Calculated properties

FePt₃ (I4/mmm), (100) slab, 5.8-Å-thick slab | r2SCAN | mean distance to the nearest neighbour 2.677 Å | distance between the film's outermost nuclei 3.901 Å | shortest distance between two atoms 2.649 Å
ordered SnS₀.₂Te₀.₈ (R3̄m), (112̄0) slab, 8.8-Å-thick slab | PBEsol | mean distance to the nearest neighbour 2.864 Å | distance between the film's outermost nuclei 6.878 Å | shortest distance between two atoms 2.623 Å
V₅Ru₂ (C2/m), (100) slab, 13.9-Å-thick slab | r2SCAN | mean distance to the nearest neighbour 2.514 Å | distance between the film's outermost nuclei 13.06 Å | shortest distance between two atoms 2.434 Å
KSrBi (P6₃/mmc), (101̄0) slab, 15.3-Å-thick slab | r2SCAN | mean distance to the nearest neighbour 3.392 Å | distance between the film's outermost nuclei 13.69 Å | shortest distance between two atoms 3.305 Å
HgSb₂, film with its surfaces parallel to the (110) planes, approximately 10 Å thick, with P on the outermost Sb sites | PBEsol | mean distance to the nearest neighbour 2.602 Å | height between the outermost atoms 7.756 Å | distance from a replaced site to the nearest atom of the rest of the film 2.540 Å
Pd₄Ni₅ (I4/mmm), (110) slab, 11.0-Å-thick slab | PBEsol | mean distance to the nearest neighbour 2.452 Å | distance between the film's outermost nuclei 9.057 Å | shortest distance between two atoms 2.386 Å
ScNi, film with its surfaces parallel to the (110) planes, approximately 9 Å thick, with Pd on the outermost Ni sites | PBEsol | mean distance to the nearest neighbour 2.677 Å | height between the outermost atoms 6.914 Å | distance from a replaced site to the nearest atom of the rest of the film 2.669 Å
FePt3Ga (C2/c), (001) surface, 8.7 Å film | r2SCAN | mean distance to the nearest neighbour 2.554 Å | distance between the film's outermost nuclei 6.837 Å | shortest distance between two atoms 2.491 Å
MnCo₂Se₆ (C2/m), two-dimensional crystal, N = 2 layers | rVV10 | mean distance to the nearest neighbour 2.407 Å | height between the outermost atoms 8.470 Å | mean spacing of the layers 5.541 Å
Sr₂CeO₄ (Pbam), (100) slab, 15.2-Å-thick slab | HSE06 | mean distance to the nearest neighbour 2.284 Å | distance between the film's outermost nuclei 14.41 Å | shortest distance between two atoms 2.060 Å
Ba2Pt6GeAs (R-3m), (11-20) surface, 13.4 Å film | r2SCAN | mean distance to the nearest neighbour 2.602 Å | distance between the film's outermost nuclei 12.41 Å | shortest distance between two atoms 2.428 Å
SnHg₃Se₄ (Pmn2₁), (110) slab, 11.4-Å-thick slab | HSE06 | mean distance to the nearest neighbour 2.621 Å | distance between the film's outermost nuclei 11.05 Å | shortest distance between two atoms 2.562 Å
ScAlGe, film with its surfaces parallel to the (100) planes, slab thickness of about 8 Å, indexed in the ordered cell, Al atoms nearest the surface replaced with In | PBEsol | mean distance to the nearest neighbour 2.636 Å | height between the outermost atoms 6.607 Å | distance from a replaced site to the nearest atom of the rest of the film 2.692 Å
ZrRhAs (Pnma), (010) surface, 5.9 Å film | r2SCAN | mean distance to the nearest neighbour 2.528 Å | distance between the film's outermost nuclei 4.217 Å | shortest distance between two atoms 2.317 Å
Ga2AsBi (I-42d), (110) surface, 14.9 Å film | r2SCAN | mean distance to the nearest neighbour 2.524 Å | distance between the film's outermost nuclei 13.45 Å | shortest distance between two atoms 2.417 Å
In₂V₂O₇ (C2/m), (110) slab, 10.3-Å-thick slab | PBEsol | mean distance to the nearest neighbour 1.783 Å | distance between the film's outermost nuclei 9.954 Å | shortest distance between two atoms 1.648 Å
Ti₆Al₂O (P3̄m1), (0001) slab, 13.9-Å-thick slab | r2SCAN | mean distance to the nearest neighbour 2.254 Å | distance between the film's outermost nuclei 11.87 Å | shortest distance between two atoms 2.074 Å
AuAgSb (F4̄3m), (110) slab, 13.6-Å-thick slab | r2SCAN | mean distance to the nearest neighbour 2.728 Å | distance between the film's outermost nuclei 12.17 Å | shortest distance between two atoms 2.661 Å
Rb2TcCl2I4 (C2/m), (110) surface, 6.1 Å film | r2SCAN | mean distance to the nearest neighbour 2.751 Å | distance between the film's outermost nuclei 3.624 Å | shortest distance between two atoms 2.350 Å
ordered Ta₀.₂Nb₀.₈Mo (P4/mmm), (110) slab, 4.5-Å-thick slab | r2SCAN | mean distance to the nearest neighbour 2.639 Å | distance between the film's outermost nuclei 2.132 Å | shortest distance between two atoms 2.635 Å
RhCu₅ (R32), (101̄0) slab, 6.4-Å-thick slab | r2SCAN | mean distance to the nearest neighbour 2.461 Å | distance between the film's outermost nuclei 5.059 Å | shortest distance between two atoms 2.423 Å
GaAl₃BAs₅ (Imm2), (100) slab, 3.9-Å-thick slab | PBEsol | mean distance to the nearest neighbour 2.290 Å | distance between the film's outermost nuclei 4.008 Å | shortest distance between two atoms 1.994 Å
LaY₃In₂ (Pmc2₁), (110) slab, 4.7-Å-thick slab | PBEsol | mean distance to the nearest neighbour 3.097 Å | distance between the film's outermost nuclei 3.342 Å | shortest distance between two atoms 2.994 Å
Zr₂TiSe₃Te₃ (Cm), two-dimensional crystal, N = 2 layers | r²SCAN+D3(BJ) | mean distance to the nearest neighbour 2.690 Å | height between the outermost atoms 10.17 Å | mean spacing of the layers 6.526 Å
Mg2Cd2S3Te (R3m), (11-20) surface, 4.2 Å film | HSE06 | mean distance to the nearest neighbour 2.445 Å | distance between the film's outermost nuclei 2.760 Å | shortest distance between two atoms 2.352 Å
WCr₂ (I4/mmm), (001) slab, 17.6-Å-thick slab | PBEsol | mean distance to the nearest neighbour 2.517 Å | distance between the film's outermost nuclei 16.09 Å | shortest distance between two atoms 2.495 Å
CuNi₃Sn₂Sb (Cm), (010) slab, 8.0-Å-thick slab | PBEsol | mean distance to the nearest neighbour 2.494 Å | distance between the film's outermost nuclei 6.459 Å | shortest distance between two atoms 2.414 Å
Pt2Pd8Bi (C2/m), (100) surface, 13.8 Å film | r2SCAN | mean distance to the nearest neighbour 2.710 Å | distance between the film's outermost nuclei 12.82 Å | shortest distance between two atoms 2.615 Å
PdRhSe3 (R-3), (10-10) surface, 7.3 Å film | r2SCAN | mean distance to the nearest neighbour 2.411 Å | distance between the film's outermost nuclei 6.172 Å | shortest distance between two atoms 2.318 Å
Li₂ZrO₃ (Cmmm), (010) slab, 9.5-Å-thick slab | HSE06 | mean distance to the nearest neighbour 2.011 Å | distance between the film's outermost nuclei 7.462 Å | shortest distance between two atoms 1.901 Å
Sc5ZrP6 (C2/m), (010) surface, 16.7 Å film | r2SCAN | mean distance to the nearest neighbour 2.613 Å | distance between the film's outermost nuclei 15.16 Å | shortest distance between two atoms 2.518 Å
Pt₄Ni₄Ga, film with its surfaces parallel to the (100) planes, slab thickness of about 8 Å, indexed in the ordered cell, Ni atoms nearest the surface replaced with Fe | PBEsol | mean distance to the nearest neighbour 2.488 Å | height between the outermost atoms 6.672 Å | distance from a replaced site to the nearest atom of the rest of the film 2.446 Å